{"formula": "amorphous In-Zn oxide (In:Zn = 1:2)", "case": "In atom (bonded to 6 O at 2.07 to 2.47 Å), defect-free, quenched sample 3", "xc": "r2SCAN with semicore states", "remark": "such values missed their lab check, which had only other elements; a learned potential made the glass", "¹¹⁵In nuclear quadrupole coupling constant (C_Q) [MHz]": 369}
{"formula": "an antiparallel bilayer of GaSe-type InS on SnSe2 sliding from AbC AccA to AbC BaaB stacking", "case": "sites lettered from the bottom, anions in capitals, strained to a common lattice", "xc": "LDA", "remark": "not checked against measurements", "ideal interlayer shear strength for sliding from AbC AccA stacking [MPa]": 341}
{"formula": "Ni (nickel)", "sg": "Fm-3m", "case": "under (110)[001] shear, all other stress components relaxed", "xc": "GGA-PBEsol", "remark": "past the first instability in PBEsol", "change in volume when sheared to 17.5% strain [%]": 2.6, "change in volume when sheared to 21% strain [%]": 3.7, "change in volume when sheared to 24.5% strain [%]": 5.0, "change in volume when sheared to 28% strain [%]": 6.4, "change in volume when sheared to 30% strain [%]": 7.2, "change in volume when sheared to 31.5% strain [%]": 7.7}
{"formula": "α-Ga2O3 (R-3c) with F on 2.08% of the O sites (1.3×10²¹ cm⁻³)", "case": "periodic array of neutral dopants, at the undoped r2SCAN lattice, no spin-orbit coupling", "xc": "HSE06 on r2SCAN geometries", "remark": "not checked against measurements", "ratio of doped to pristine band group velocity at the Fermi level, with supercell folding corrected for": 1.02, "band-unfolding weight on the Fermi surface [%]": 98, "projection of the band onto F atoms at the Fermi surface [%]": 0.8, "host band weight on the substitution site before doping (at the Fermi surface) [%]": 1.0}
{"formula": "3C-SiC (F-43m) with Tl on 6.25% of the C sites (3.0×10²¹ cm⁻³)", "case": "periodic array of neutral dopants, at the undoped r2SCAN lattice, no spin-orbit coupling", "xc": "TASK on r2SCAN geometries", "remark": "not checked against measurements", "unfolded valence-band group velocity relative to the undoped host at the one-hole-per-dopant Fermi level": 1, "retained spectral weight of the unfolded valence band at the energy corresponding to one hole per dopant [%]": 56, "valence-band weight on Tl at the depth one hole per dopant would empty the band to [%]": 0.6, "original-atom share of the valence band before doping at the one-hole-per-dopant level [%]": 4.5}
{"formula": "tetragonal BaTiO3", "sg": "P4mm", "case": "interstitial Ag", "xc": "r2SCAN with HSE06 band edges", "remark": "the perfect host is probably unstable at 0 K; a further charge may be stable; a lower state may be missing", "q_max (stable charge states) [e]": 3, "q_min (lowest stable charge state) [e]": 0.00}
{"formula": "saturated AlN(10-10) with one Al–NH2 bond per topmost Al and one N–H bond per topmost N", "case": "band of the rock of NH2 bonded to Al (mixed with the wag of NH2 bonded to Al; the lower in wavenumber of 2 such; one mode per cell) at the reacting site after the step N-H* + Hf(NMe2)4 → N-Hf(NMe2)3* + HNMe2, A_cell = 0.9 nm²", "xc": "GGA-PBEsol", "remark": "the product may have lower forms; less sure, as it couples to atoms that were held", "harmonic vibrational frequency [cm^-1]": 641}
{"formula": "orthorhombic antipolar ZrO2 (space group No. 61, Pbca) containing gallium on 6.25% of its cation sites and charge-balancing oxygen vacancies on 1.56% of its O sites", "case": "epitaxial constraint: polar phase (001), biaxial strain +3%, orientation of lowest energy for this phase, 1 SQS, Zr30Ga2O63", "xc": "GGA-PBEsol", "remark": "not checked against measurements; the polar phase is strongly distorted", "total energy difference with respect to the Pca2_1 ferroelectric film [meV per formula unit]": 1.0}
{"formula": "gas-phase negative ion formation via e⁻ + WF4(OH) → WF3(OH) + F⁻", "xc": "CCSD(T)//ωB97X-D3(BJ)", "remark": "not checked against measurements", "thermodynamic threshold energy at 0 K [eV]": 1.41}
{"formula": "ordered GeSe0.25S0.75", "sg": "P-1", "case": "substitutional indium on the germanium site, atomically ordered alloy, substitution at the 2i Wyckoff site, 3 neighbouring S atoms, average site–S distance 2.44 Å", "xc": "DD-RSH-CAM", "remark": "a charge may not be stable; this method missed its lab check on levels", "0–0 transition energy for electron capture starting from charge state 0 [eV]": 0.94, "relaxation energy E_rel (electron capture, initial charge 0) [eV]": 0.27, "⟨ħω⟩ (e⁻ capture, initial q = 0) [meV]": 27, "lower bound to the Huang-Rhys S factor for electron capture at a centre in charge state 0": 9.9, "classical barrier for nonradiative electron capture in the 0 charge state [eV]": 0.42, "Eem (radiative e⁻ capture, initial charge 0) [eV]": 0.67}
{"formula": "InGaZnO4", "sg": "P2/m", "case": "interstitial O next to interstitial O, with its cations ordered, net spin 1 μB at charge -1 and 0 μB at charge -2", "xc": "HSE06 + one-dimensional multiphonon theory", "remark": "one charge is never the lowest (negative U); the pair isn't bound at some charges; from an extrapolated curve; other routes probably dominate; such values missed their lab check badly, and real capture can be far faster", "direct MPE hole capture cross section at 300 K (initial charge -2) [cm²]": 3.4e-16, "direct MPE hole capture cross section at 150 K (initial charge -2) [cm²]": 1.6e-16, "direct MPE hole capture cross section at 450 K (initial charge -2) [cm²]": 8.8e-16, "hole capture coefficient Cp at 300 K by direct multiphonon capture, initial charge state -2 [cm³/s]": 2.8e-09, "Ea of the hole-capture cross-section σp(T) around 300 K (initial charge state q = -2) [eV]": 0.05}
{"formula": "FE Hf0.5Zr0.5O2(001) (Pca2_1) between Si-terminated CoSi2(001) plates with no voltage across them", "case": "8 cation planes thick, ordered alloy, fluorite-type CoSi2 strained to fit the film, abrupt single-domain model, polarization counted from cubic fluorite, with 1/2 O removed and 1/2 F added for each outermost cation at its top interface, polarized away from the top interface", "xc": "r2SCAN+rVV10", "remark": "not checked against measurements; the electrode is strained by up to 5.1%; includes any change in the interface's reconstruction", "energy change from the stoichiometric interface (relative to O2 and F2 at 0 K, uncorrected) [eV per O replaced]": 0.54}
{"formula": "NbSi2", "sg": "P6222", "case": "Bi on Nb's site", "xc": "optB86b-vdW on r2SCAN geometries", "remark": "not checked against measurements", "defect formation energy of dissolved Bi, chemical potentials fixed by bulk Bi and bulk Nb [eV]": 6.08}
{"formula": "an antiparallel bilayer of MgBr2 on SnSe2 sliding from AbC AcB to AbC BaC stacking", "case": "sites lettered from the bottom, anions in capitals, strained to a common lattice", "xc": "HSE06-D3(BJ) on r2SCAN+rVV10 geometries", "remark": "not checked against measurements", "change in the electrostatic potential step (top vacuum minus bottom vacuum) [mV]": -2.2, "switchable vertical polarization in 2D (half the absolute difference in areal dipole density between the two states) [pC/m]": 0.010}
{"formula": "Mo3Si", "sg": "Pm-3n", "case": "added Au atom, having taken the site of one Si, which it pushed off", "xc": "r²SCAN", "Au Bader charge [e]": -1.32, "Au magnetic moment [Bohr magnetons]": 0, "relaxation volume [Å³]": 26.1, "minimum Au-Si distance [Å]": 2.38, "minimum Au-Mo distance [Å]": 2.74}
{"formula": "α-quartz SiO2(0001) with a bare, siloxane-reconstructed surface", "case": "etch step (*O)2SiF2 + HF(g) → (*O)SiF3 + *OH (HF breaking the Si-O back bond; once the site has reacted with 2 HF), 1.44 nm² slab model", "xc": "r2SCAN+rVV10", "newly formed Si–F bond distance in the product state [Å]": 1.56, "newly formed O–H bond distance in the product state [Å]": 0.96}